Within DFT (PBEsol), As2 La1 U1 (P4/mmm) is found to have a magnetization M of 0.62 μ_B/atom.

Ag3 Au1 In8(111) surface (Pm$\bar{3}$m) (7.6 Å thick) was studied in optB88-vdW, where its work function φ equals 4.23 eV.